Calculated properties

We ran transition-state theory on HSE06-D3(BJ)//r²SCAN+rVV10 on the reaction O-H* + MoO2Cl2 → O-MoO2Cl* + HCl at a full inhibitor layer of (dimethylamino)trimethylsilane (bound by SiMe3(NMe2) + H* → SiC3H9* + C2H7N; 2.0 per nm²), less one molecule per cell, on β-Si3N4(0001) with mixed OH/NH termination (6.0 and 6.0 groups per nm², respectively) (1.50 nm² cell, gas at 10 Pa) (remark: not checked against measurements; the slab has a lower form; with estimated vibrations) and found that its Arrhenius activation energy of the reaction from the adsorbed state (400 °C) is 0.77 eV, its log10 of the rate constant of the reaction from the adsorbed state in s⁻¹ (400 °C) is 7.5, its log10 of the reverse rate constant in s⁻¹ (400 °C) is 10.1, its Arrhenius activation energy of desorption of the gaseous product (400 °C) is 0.24 eV, its log10 of the rate constant of desorption of the gaseous product in s⁻¹ (400 °C) is 13.0 and its log10 of the reaction probability per collision (400 °C) is -3.1.

We ran transition-state theory on rev-vdW-DF2//r²SCAN+rVV10 on the reaction HfCl4 → HfCl3* + Cl* at a full inhibitor layer of dichlorodimethylsilane (bound by SiMe2Cl2 → SiC2H6* + 2 Cl*; 2.0 per nm²), less one molecule per cell, on bare W(110) slab (1.48 nm² cell, gas at 10 Pa) (remark: not checked against measurements; from a constrained structure, not a true saddle; the inhibitors move aside, over an unknown barrier; with estimated vibrations) and found that its Arrhenius activation energy of the reaction from the adsorbed state (250 °C) is 0.26 eV, its log10 of the rate constant of the reaction from the adsorbed state in s⁻¹ (250 °C) is 10.6, its log10 of the reverse rate constant in s⁻¹ (250 °C) is 12.0 and its log10 of the forward rate per site in s⁻¹, ignoring the reverse reaction (250 °C) is 4.1.

When the reaction Ru(tmm)(CO)3 → C7H5O3Ru* + H* (by C-H scission; Ru(tmm)(CO)3 = tricarbonyl(trimethylenemethane)ruthenium) at a full inhibitor layer of butylphosphonic acid (bound by BuPO3H2 → PC4H10O3* + ½ H2; 5.7 per nm²), less one molecule per cell, on bare Ru(0001) slab (1.57 nm² cell, gas at 10 Pa) is calculated with transition-state theory on r²SCAN+rVV10 (remark: not checked against measurements; from a constrained structure, not a true saddle; the reference layer relaxed to a lower form; the top may be a constrained point on the way into the layer; with estimated vibrations), the Arrhenius activation energy of the reaction from the adsorbed state (250 °C) is 1.90 eV, the log10 of the prefactor of the reaction from the adsorbed state in s⁻¹ (250 °C) is 12.5, the log10 of the rate constant of the reaction from the adsorbed state in s⁻¹ (250 °C) is -5.9, the log10 of the reverse rate constant in s⁻¹ (250 °C) is 5.5 and the log10 of the reaction probability per collision (250 °C) is -19.8.

When the reaction Ru(tmm)(CO)3 → Ru(tmm)(CO)2* + CO (Ru(tmm)(CO)3 = tricarbonyl(trimethylenemethane)ruthenium) on SiO2(101) (α-cristobalite, 4.9 surface Cl/nm²) (1.63 nm² cell, gas at 10 Pa) is calculated with transition-state theory on HSE06-D3(BJ)//r²SCAN+rVV10 (remark: r2SCAN+rVV10 missed its lab check on sticking probabilities), the Arrhenius activation energy of the reaction from the adsorbed state (250 °C) is 1.80 eV, the log10 of the rate constant of the reaction from the adsorbed state in s⁻¹ (250 °C) is -3.1, the log10 of the reverse rate constant in s⁻¹ (250 °C) is 10.1 and the log10 of the reaction probability per collision (250 °C) is -16.6.

We ran transition-state theory on rev-vdW-DF2//r²SCAN+rVV10 on the reaction RuCp2 → C10H9Ru* + H* (by C-H scission; RuCp2 = bis(cyclopentadienyl)ruthenium) at a full inhibitor layer of 3-hexyne (bound by hexyne → C6H9* + ½ H2; 2.7 per nm²), less one molecule per cell, on bare Cu(111) slab (1.48 nm² cell, gas at 10 Pa) (remark: not checked against measurements; an unconfirmed saddle; the inhibitors move aside, over an unknown barrier; with estimated vibrations) and found that its Arrhenius activation energy of the reaction from the adsorbed state (250 °C) is 1.28 eV, its log10 of the rate constant of the reaction from the adsorbed state in s⁻¹ (250 °C) is 0.4, its log10 of the reverse rate constant in s⁻¹ (250 °C) is 5.4 and its log10 of the reaction probability per collision (250 °C) is -9.9.

We ran transition-state theory on rev-vdW-DF2//r²SCAN+rVV10 on the reaction [CH3O3S]* + MoO2Cl2 → Cl* + [CH3O3S]MoO2Cl at a full inhibitor layer of methanesulfonic acid (bound by MeSO3H + OH* → CH3SO3* + H2O; 3.6 per nm²) on OH-terminated amorphous Al2O3 (7.2 OH nm⁻²) (1.11 nm² cell, gas at 10 Pa) (remark: not checked against measurements; from a constrained structure, not a true saddle; one patch of a glass that a learned potential made; the slab has a lower form; the true top may be higher; with estimated vibrations) and found that its Arrhenius activation energy of the reaction from the adsorbed state (400 °C) is 0.94 eV, its log10 of the rate constant of the reaction from the adsorbed state in s⁻¹ (400 °C) is 6.2 and its log10 of the reaction probability per collision (400 °C) is -7.0.

When the reaction Hf(NMe2)4 → HfC8H24N4(H)* (in which the surface's O-H bond parts, with what it took from the surface in brackets; Hf(NMe2)4 = tetrakis(dimethylamido)hafnium) at a full inhibitor layer of aniline (bound by aniline + OH* → C6H6N* + H2O; 4.2 per nm²), less one molecule per cell, on OH-terminated amorphous HfO2 (6.7 OH nm⁻²) (1.19 nm² cell, gas at 10 Pa) is calculated with transition-state theory on rev-vdW-DF2//r²SCAN+rVV10 (remark: not checked against measurements; from a constrained structure, not a true saddle; one patch of a glass that a learned potential made; with estimated vibrations), the Arrhenius activation energy of the reaction from the adsorbed state (250 °C) is 0.12 eV, the log10 of the rate constant of the reaction from the adsorbed state in s⁻¹ (250 °C) is 8.8, the log10 of the reverse rate constant in s⁻¹ (250 °C) is 12.3 and the log10 of the forward rate per site in s⁻¹, ignoring the reverse reaction (250 °C) is -0.2.

We ran transition-state theory on r²SCAN+rVV10 on the reaction Ru(chd)(CO)3 → Ru(chd)(CO)2* + CO* (Ru(chd)(CO)3 = tricarbonyl(1,3-cyclohexadiene)ruthenium) at a full inhibitor layer of acetic acid (bound by AcOH → C2H3O2* + ½ H2; 5.6 per nm²) on bare TiN(100) slab (1.78 nm² cell, gas at 10 Pa) (remark: not checked against measurements; from a constrained structure, not a true saddle; its electronic state is in doubt; with estimated vibrations) and found that its Arrhenius activation energy of the reaction from the adsorbed state (250 °C) is 3.51 eV, its log10 of the prefactor of the reaction from the adsorbed state in s⁻¹ (250 °C) is 11.3 and its log10 of the rate constant of the reaction from the adsorbed state in s⁻¹ (250 °C) is -22.4.